Computed values

Within the Bethe-Salpeter equation (on r²SCAN's bands), NaLiS [P4/nmm] is found to have a BSE binding energy of the lowest singlet exciton of 0.365 eV, a splitting between the lowest singlet and the lowest bright exciton of 0.000 meV, a first bright exciton's total oscillator strength of 3.22 per nm³ and a singlet–triplet exchange splitting of the lowest exciton of 56.2 meV. Sr2NI [R-3m] was studied in the Bethe-Salpeter equation (on r²SCAN's bands), where its BSE binding energy of the lowest singlet exciton equals 0.354 eV, its splitting between the lowest singlet and the lowest bright exciton equals 22 meV and its singlet–triplet exchange splitting of the lowest exciton equals 44.2 meV. InF3 [R-3c] was studied in the Bethe-Salpeter equation (on r²SCAN's bands), where its BSE binding energy of the lowest singlet exciton equals 1.145 eV, its splitting between the lowest singlet exciton and the first bright exciton equals 105 meV, its first bright exciton's total oscillator strength equals 1.77 per nm³, its lowest bright exciton oscillator strength for optimally polarised light equals 2.7 per nm³ and its singlet–triplet exchange splitting of the lowest exciton equals 248.7 meV. Within the Bethe-Salpeter equation (on r²SCAN's bands), NaAcS2 [R-3m] is found to have a BSE binding energy of the lowest singlet exciton of 0.511 eV, a splitting between the lowest singlet and the lowest bright exciton of 0.000 meV, a splitting between the lowest singlet and the first non-dark singlet of 0.000 meV, a first bright exciton's total oscillator strength of 0.27 per nm³, a lowest bright exciton oscillator strength for optimally polarised light of 0.4 per nm³ and a singlet–triplet exchange splitting of the lowest exciton of 125.5 meV.